{"formula": "wurtzite gallium(III) nitride", "case": "iron–nitrogen defect pair (Fe_Ga–Nᵢ), charge +1, spin 5/2, about C1 symmetry, nucleus: Ga with 4 N at 1.90 to 2.01 Å, 3.47 Å from the atom with the most spin", "xc": "hybrid DFT (HSE06)", "remark": "a state with opposed spins is lower; not HSE06's ground state; the isotropic part lacks core polarization", "principal ⁶⁹Ga hyperfine value (smallest in size) [MHz]": 15.8, "principal ⁶⁹Ga hyperfine value (middle in size) [MHz]": 16.0, "principal ⁶⁹Ga hyperfine value (largest in size) [MHz]": 29.6}
{"formula": "elementary step Ta(NH₃)I* → Ta(NH₂)(HI)* on the N termination of ε-TaN(101̄1)", "xc": "RPBE//rev-vdW-DF2", "remark": "this method puts whole depositions too far uphill", "reaction energy (each species adsorbed separately) [eV]": 1.41}